Formula  Symmetry  Theory  Result
La$_3$Ag$_2$  P4/mmm  r2SCAN meta-GGA  nearest-neighbour La–Ag distance 3.29 angstrom; nearest-neighbour La–La distance 3.78 angstrom
Ra$_5$SrSe$_6$  C2/m  r2SCAN+rVV10  formation energy per atom -2.26 eV atom⁻¹
La3Cu2Sn4  C2/m  r2SCAN meta-GGA  formation energy per atom -0.71 eV atom⁻¹
CaAg$_3$Al$_2$  Cmmm  r2SCAN meta-GGA  unscreened Drude plasma frequency ħω_p 5.52 eV; lowest of the three principal unscreened plasma energies 4.99 eV; lowest plasmon energy 10.27 eV; plasmonic quality factor −ε$_1$/ε$_2$ at 633 nm 0.48; solar-weighted absorptance of an optically thick sample 32 %; visible transmittance T$_{vis}$ at a film thickness of 10 nm 36 %